- substitutional rhodium on an tungsten site in a-W2N, site average: RPBE on r²SCAN geometries (remark: not checked against measurements; a learned potential made the glass; only 2 sites gave a value; sites were chosen for an easy hop of the host's atom) difference in vacancy-mediated diffusion activation energy from W self-diffusion, taken as barrier difference less vacancy binding energy -0.36 eV